Calculated properties

Calculations on the recoil ejection of F from the surface of Si(100)(2×1) with OH–Si–Si–H dimers all oriented the same way in the row, after F replaces 3.4 OH/nm² (kick along the outward normal to the F atom, which has 1 F-Si bond to the surface and is outermost, 1.18 nm² cell at 0 K) with RPBE on r²SCAN geometries (remark: the same calculation in r2SCAN missed its lab check on differences between elements' cohesive energies) yield a frozen-atom removal energy (to take neutral F far away with every atom frozen) of 5.58 eV.